CoSi2 (space group Fm-3m), free-standing 1.53 nm thick (111) film, 15 atomic layers, both faces Si-terminated and cut 0.77 Å above the next Co layer; PBEsol on rescaled r²SCAN geometries (remark: not checked against measurements); energy per atom relative to the bulk crystal at 0 K 0.175 eV/atom; excess energy per unit nominal surface area at 0 K 1.72 J/m²
amorphous InGaZnO4, O atom (bonded to 1 In, 2 Ga and 1 Zn; 3.15 Å from the defect) at interstitial H (charge -1; as a hydroxyl; nearest metals Zn at 2.3 Å, Ga at 2.5 Å, Zn at 2.8 Å, Ga at 2.9 Å and Ga at 3.2 Å); LAK on r²SCAN geometries (remark: such values missed their lab check; a learned potential made the glass; it may ionize in a larger cell; metals trap two of the electrons, and in HSE06 such forms are almost never as stable as charge +1; includes a lasting rearrangement of the glass); ¹⁷O quadrupole coupling C_Q (eQV_zz/h) 3.37 MHz
clean ruthenium (0001) surface, ordered monolayer of the thiol C6H6S (R-SH → RS* + ½ H2, R = phenyl), 3.17 molecules per nm², 1 per cell; rev-vdW-DF2 (remark: this kind of calculation missed its lab check; such tilts were far too large); chain tilt angle from the surface normal 64 degrees
alpha-quartz silicon(IV) oxide, V(Si)–F(O) center, charge -2, C1 symmetry; HSE06 at r²SCAN's lattice; d(F–Si) at the defect 1.562 Å
amorphous Si3N4 with 4.3 NH2 and 4.3 NH per nm², reaction N-H* + SiH3(NSi2H6) → N-SiH3* + disilazane, 1.16 nm² cell, gas at 10 Pa; transition-state theory on ωB97M-V//r²SCAN+rVV10 (remark: r2SCAN+rVV10 missed its lab check on sticking probabilities; its edge-sharing tetrahedra may be unusually reactive; one patch of a glass that a learned potential made; the slab has a lower form; with estimated vibrations); log₁₀ of the net reaction rate per surface site (s⁻¹) at 150 °C, side reactions ignored -5.5; log₁₀ of the net reaction rate per surface site (s⁻¹) at 250 °C, side reactions ignored -4.7; log₁₀ of the net reaction rate per surface site (s⁻¹) at 350 °C, side reactions ignored -4.1; log₁₀ of the net reaction rate per surface site (s⁻¹) at 450 °C, side reactions ignored -3.7
Co occupying Mo sites at a symmetric tilt boundary in C11b MoSi2 (boundary plane (112), tilt axis [1-10]), 1.22 solute atoms per nm²; LAK + Landauer transport (remark: the same calculation in r2SCAN missed its lab check on pure metals' clean boundaries; may not be converged; sensitive to the cell, as the crystal has few channels); ΔγGB (specific resistance change from the clean GB) 2 fΩ m²; RA 18.4 fΩ m²; mean reflection coefficient for electrons 68.1 %; Landauer conductance per unit cross-sectional area 0.03704 ×10¹⁵ S/m²
a free-standing (011) film of 8 cation layers cut from monoclinic (P21/c) HfO2, with 3 NH3 taken up on each face per 37 Å² cell; r²SCAN+rVV10 (remark: not checked against measurements; sensitive to the arrangement of H); effective co-ordination number of cation layer 1, counting inwards from the face whose vacuum level is higher 6.7; effective co-ordination number of cation layer 2, counting inwards from the face whose vacuum level is higher 6.8; effective co-ordination number of cation layer 3, counting inwards from the face whose vacuum level is higher 6.8; effective co-ordination number of cation layer 4, counting inwards from the face whose vacuum level is higher 6.7; effective co-ordination number of cation layer 5, counting inwards from the face whose vacuum level is higher 6.7; effective co-ordination number of cation layer 6, counting inwards from the face whose vacuum level is higher 6.7
an O vacancy in a stack of amorphous Al2O3 between Ru(0001) electrodes, 7.5 Å from the electrode's outer plane at interface 2, in the amorphous Al2O3, at a site bonded to 3 Al, 10.5×10¹³ per cm²; LAK (remark: one site in one model); Bader charge transfer from defect to electrode, in electrons gained by the electrode 1.58